| Compound | Space group | System | Functional | Result |
|---|---|---|---|---|
| BaIrSb₂ | R-3m, no. 166 | Mössbauer hyperfine parameters of 121Sb | r2SCAN+rVV10 | Sb IS vs. InSb 0.70 mm/s; e²qQ for Sb -2.64 mm/s; Sb-site Vzz 6.03 ×10²¹ V/m²; EFG asymmetry parameter η at the Sb site 0.00 |
| CeK₂SbSe₄ | P2/m, no. 10 | Mössbauer hyperfine parameters of 121Sb | r2SCAN+rVV10 | Sb IS vs. InSb -8.27 mm/s; e²qQ for Sb 0.92 mm/s; Sb-site Vzz -2.11 ×10²¹ V/m²; EFG asymmetry parameter η at the Sb site 0.89 |
| O₆Pb₂SbTl | C2/c, no. 15 | Mössbauer hyperfine parameters of 121Sb | r²SCAN | Sb IS vs. InSb 7.59 mm/s; e²qQ for Sb 2.65 mm/s; Sb-site Vzz -6.05 ×10²¹ V/m²; EFG asymmetry parameter η at the Sb site 0.80 |
| Ag₄Ba₂SbSn₃ | P-4m2, no. 115 | Mössbauer hyperfine parameters of 121Sb | r²SCAN | Sb IS vs. InSb -1.14 mm/s; e²qQ for Sb 8.15 mm/s; Sb-site Vzz -18.6 ×10²¹ V/m²; EFG asymmetry parameter η at the Sb site 0.00 |
| BrMgSbSr | R-3m, no. 166 | Mössbauer hyperfine parameters of 121Sb | r2SCAN+rVV10 | Sb IS vs. InSb 1.66 mm/s; e²qQ for Sb 0.35 mm/s; Sb-site Vzz -0.79 ×10²¹ V/m²; EFG asymmetry parameter η at the Sb site 0.00 |
| Cl₆ISb | P-1, no. 2 | Mössbauer hyperfine parameters of 121Sb | r2SCAN+rVV10 | Sb IS vs. InSb 3.83 mm/s; e²qQ for Sb -8.20 mm/s; Sb-site Vzz 18.7 ×10²¹ V/m²; EFG asymmetry parameter η at the Sb site 0.08 |
| BiCa₂SbZn | Pmmn, no. 59 | Mössbauer hyperfine parameters of 121Sb | r2SCAN+rVV10 | Sb IS vs. InSb 1.33 mm/s; e²qQ for Sb -7.97 mm/s; Sb-site Vzz 18.2 ×10²¹ V/m²; EFG asymmetry parameter η at the Sb site 0.37 |
| Pd₃RhSb₂ | C2/m, no. 12 | Mössbauer hyperfine parameters of 121Sb | r²SCAN | Sb IS vs. InSb 0.41 mm/s; e²qQ for Sb 4.71 mm/s; Sb-site Vzz -10.7 ×10²¹ V/m²; EFG asymmetry parameter η at the Sb site 0.96 |
| GaGd₄S₉Sb | Aea2, no. 41 | Mössbauer hyperfine parameters of 121Sb | r²SCAN | Sb IS vs. InSb -4.54 mm/s; e²qQ for Sb 11.22 mm/s; Sb-site Vzz -25.6 ×10²¹ V/m²; EFG asymmetry parameter η at the Sb site 0.67 |
| Sc6PtSb2 | P-62m | 121Sb Mössbauer spectrum | r²SCAN | Sb IS vs. InSb 1.84 mm/s; e²qQ for Sb 0.32 mm/s; Sb-site Vzz -0.74 ×10²¹ V/m²; EFG asymmetry parameter η at the Sb site 0.00 |
| Ag2SbPS4 | Cm | 121Sb Mössbauer spectrum | r²SCAN | Sb IS vs. InSb -5.67 mm/s; e²qQ for Sb 9.83 mm/s; Sb-site Vzz -22.4 ×10²¹ V/m²; EFG asymmetry parameter η at the Sb site 0.14 |
| Rb3NpSb2Te6 | C2/m | 121Sb Mössbauer spectrum | r2SCAN+rVV10 | Sb IS vs. InSb -7.24 mm/s; e²qQ for Sb 1.01 mm/s; Sb-site Vzz -2.30 ×10²¹ V/m²; EFG asymmetry parameter η at the Sb site 0.01 |
| pyrochlore sodium antimonate | - | Mössbauer hyperfine parameters of 121Sb | r²SCAN | Sb IS vs. InSb 8.64 mm/s; e²qQ for Sb -0.36 mm/s; Sb-site Vzz 0.83 ×10²¹ V/m²; EFG asymmetry parameter η at the Sb site 0.00 |
| Fe₄LaSb₁₂ | Im-3, no. 204 | Mössbauer hyperfine parameters of 121Sb | r²SCAN | Sb IS vs. InSb -0.55 mm/s; e²qQ for Sb 7.84 mm/s; Sb-site Vzz -17.9 ×10²¹ V/m²; EFG asymmetry parameter η at the Sb site 0.39 |
| NiSbSr | P-6m2, no. 187 | Mössbauer hyperfine parameters of 121Sb | r2SCAN+rVV10 | Sb IS vs. InSb 1.79 mm/s |
| Hf₂Sb₃Sc₃ | P6₃/mcm, no. 193 | Mössbauer hyperfine parameters of 121Sb | r²SCAN | Sb IS vs. InSb 2.00 mm/s; e²qQ for Sb -2.27 mm/s; Sb-site Vzz 5.18 ×10²¹ V/m²; EFG asymmetry parameter η at the Sb site 0.10 |